{"formula": "AgGeF5", "sg": "C2/c", "xc": "r2SCAN", "highest mode slope [cm-1/GPa]": 7.9, "highest mode Gruneisen parameter": 0.41, "least Gruneisen parameter of modes from 50 cm-1": 0.01, "bulk modulus [GPa]": 33}
{"formula": "YRh2Ge2", "sg": "I4/mmm", "xc": "r2SCAN", "highest mode slope [cm-1/GPa]": 4.7, "highest mode Gruneisen parameter": 2.51, "least Gruneisen parameter of modes from 50 cm-1": 1.3, "bulk modulus [GPa]": 144}
{"formula": "hexagonal diamond silicon", "xc": "r2SCAN", "highest mode slope [cm-1/GPa]": 5.3, "highest mode Gruneisen parameter": 1.00, "least Gruneisen parameter of modes from 50 cm-1": -1.8, "bulk modulus [GPa]": 97, "measured": "Si (Fd-3m): bulk modulus = 98.8 GPa (300 K)"}
{"formula": "BaCaCrF7", "sg": "P2/c", "xc": "r²SCAN+U", "highest mode slope [cm-1/GPa]": 7.0, "highest mode Gruneisen parameter": 0.73, "least Gruneisen parameter of modes from 50 cm-1": -0.3, "bulk modulus [GPa]": 65}